DFT results

Q: What does r²SCAN give for CsKNiAs2 (Cmcm)?
A: The crystal density is 4.41 g/cm3, the formation energy with respect to competing phases is -17 meV/atom and the E_coh is 2.94 eV per atom.

Q: What does GGA-PBE give for Ru2MoGa (Fm-3m)?
A: The crystal density is 10.60 g/cm3, the formation energy with respect to competing phases is 58 meV/atom, the E_coh is 5.73 eV per atom and the total density of states (TDOS) at EF is 1.19 per eV per atom.

Task: estimate the r²SCAN result for hexagonal CsCuTe (P63/mmc, #194).
Answer: crystal density 5.33 g/cm3 and E_coh 2.98 eV per atom

Q: What does r²SCAN give for hexagonal TbAuGe (P63mc, #186)?
A: The crystal density is 11.32 g/cm3, the formation energy with respect to competing phases is -100 meV/atom and the total density of states (TDOS) at EF is 0.13 per eV per atom.

Q: What does r²SCAN give for NaTlO2 (R-3m)?
A: The crystal density is 8.03 g/cm3, the formation energy with respect to competing phases is -151 meV/atom and the E_coh is 3.41 eV per atom.

Q: What does r²SCAN give for K3InIr2O9 (P-3m1)?
A: The crystal density is 6.66 g/cm3, the formation energy with respect to competing phases is 56 meV/atom and the E_coh is 4.23 eV per atom.

Q: What does r2SCAN+U give for cubic Fe5O8 (F-43m, #216)?
A: The crystal density is 4.61 g/cm3, the formation energy with respect to competing phases is 181 meV/atom and the total density of states (TDOS) at EF is 0.45 per eV per atom.

Task: estimate the r²SCAN result for KMoReO6 (P4/nmm) (no spin).
Answer: crystal density 6.14 g/cm3, E_coh 5.47 eV per atom and total density of states (TDOS) at EF 0.235 per eV per atom

Q: What does r²SCAN give for orthorhombic YPd2Si (Pnma, #62)?
A: The crystal density is 7.81 g/cm3, the E_coh is 5.25 eV per atom and the total density of states (TDOS) at EF is 0.355 per eV per atom.

Q: What does r²SCAN give for tetragonal Ba4Pb3O10 (I4/mmm, #139)?
A: The crystal density is 7.84 g/cm3, the formation energy with respect to competing phases is 10 meV/atom, the E_coh is 4.68 eV per atom and the total density of states (TDOS) at EF is 0.02 per eV per atom.

Q: What does r²SCAN give for monoclinic AuSnF8 (C2/c, #15)?
A: The crystal density is 5.51 g/cm3, the formation energy with respect to competing phases is 47 meV/atom and the E_coh is 3.15 eV per atom.

Task: estimate the r²SCAN result for monoclinic Li5Cr2H13 (C2/m, #12).
Answer: crystal density 1.67 g/cm3 and E_coh 2.49 eV per atom

Task: estimate the r²SCAN result for monoclinic CsAg2F7 (C2/c, #15) (spin polarisation off).
Answer: crystal density 4.51 g/cm3 and E_coh 2.89 eV per atom

Task: estimate the r²SCAN result for orthorhombic GdYCu4 (Imm2, #44).
Answer: crystal density 7.79 g/cm3, formation energy with respect to competing phases 0 meV/atom, E_coh 4.18 eV per atom and total density of states (TDOS) at EF 0.62 per eV per atom

Q: What does r²SCAN give for tetragonal K2Mn5As4 (P-4m2, #115)?
A: The crystal density is 4.32 g/cm3, the formation energy with respect to competing phases is 8 meV/atom and the E_coh is 3.22 eV per atom.

Q: What does r2SCAN+rVV10 give for monoclinic V2O5 (C2/m, #12)?
A: The crystal density is 3.40 g/cm3, the formation energy with respect to competing phases is 60 meV/atom and the E_coh is 5.89 eV per atom.
Measurements on V2O5 (Pmmn) find a density of 3.352 g/cm³ (295.8 K) and a cohesive energy of 5.68 eV per atom (atomization enthalpy at 298 K, from measured heats, thermochemical cycle).

Task: estimate the r2SCAN+rVV10 result for monoclinic Tl3ScCl6 (P21/c, #14).
Answer: crystal density 4.99 g/cm3 and E_coh 3.67 eV per atom

Task: estimate the r²SCAN result for tetragonal Pb5Br4F6 (I4/mmm, #139).
Answer: crystal density 7.58 g/cm3, formation energy with respect to competing phases 3 meV/atom and E_coh 3.64 eV per atom

Q: What does r²SCAN give for hexagonal Li7Pt (P-6m2, #187)?
A: The crystal density is 3.16 g/cm3, the formation energy with respect to competing phases is 57 meV/atom, the E_coh is 2.27 eV per atom and the total density of states (TDOS) at EF is 0.37 per eV per atom.

Task: estimate the r2SCAN+U result for orthorhombic LiCoPO4 (Pna21, #33).
Answer: crystal density 3.20 g/cm3 and formation energy with respect to competing phases -6 meV/atom

Q: What does GGA-PBE give for HfTaSi (P4/nmm)?
A: The crystal density is 11.96 g/cm3, the formation energy with respect to competing phases is 2 meV/atom, the E_coh is 7.02 eV per atom and the total density of states (TDOS) at EF is 0.39 per eV per atom.

Task: estimate the r²SCAN result for hexagonal CdCr2Se4 (P63mc, #186).
Answer: crystal density 5.69 g/cm3 and E_coh 3.37 eV per atom
When CdCr2Se4 (spinel, Fd-3m) is measured, the density is 5.68 g/cm³.

Q: What does r²SCAN give for tetragonal CsAsTeO6 (P4122, #91)?
A: The crystal density is 5.95 g/cm3, the formation energy with respect to competing phases is 35 meV/atom and the E_coh is 3.91 eV per atom.

Task: estimate the GGA-PBE result for Ho2Cr2C3 (C2/m).
Answer: crystal density 8.38 g/cm3, formation energy with respect to competing phases -82 meV/atom and total density of states (TDOS) at EF 0.67 per eV per atom

Q: What does r2SCAN+rVV10 give for PdCl2 (Imma)?
A: The crystal density is 4.35 g/cm3, the formation energy with respect to competing phases is 18 meV/atom and the E_coh is 3.05 eV per atom.
Experiment gives PdCl2 (phase not stated) a cohesive energy of 2.83 eV per atom (heats of formation). Experiment gives PdCl2 (rhombic, Pnnm) a density of 4 g/cm³.

Q: What does r²SCAN give for LiIrGe (Fdd2)?
A: The crystal density is 11.64 g/cm3, the E_coh is 4.59 eV per atom and the total density of states (TDOS) at EF is 0.084 per eV per atom.

Task: estimate the r²SCAN result for orthorhombic BaPd4Ag (Cmmm, #65).
Answer: crystal density 9.32 g/cm3, formation energy with respect to competing phases -11 meV/atom, E_coh 3.92 eV per atom and total density of states (TDOS) at EF 0.52 per eV per atom

Q: What does r²SCAN give for MoNiB (Pnma)?
A: The crystal density is 8.98 g/cm3, the E_coh is 5.90 eV per atom and the total density of states (TDOS) at EF is 0.593 per eV per atom.

Q: What does r2SCAN+rVV10 give for trigonal LaMgSnBr (P-3m1, #164)?
A: The crystal density is 4.72 g/cm3, the formation energy with respect to competing phases is 44 meV/atom and the E_coh is 3.91 eV per atom.

Task: estimate the r²SCAN result for trigonal Sc2O2S (P-3m1, #164).
Answer: crystal density 3.78 g/cm3, formation energy with respect to competing phases 7 meV/atom and E_coh 6.67 eV per atom

Task: estimate the GGA-PBE result for tetragonal La2O2Te (I4/mmm, #139).
Answer: crystal density 6.42 g/cm3 and E_coh 6.43 eV per atom

Q: What does r²SCAN give for tetragonal AcPdGe3 (I4mm, #107)?
A: The crystal density is 8.65 g/cm3, the E_coh is 4.55 eV per atom and the total density of states (TDOS) at EF is 0.224 per eV per atom.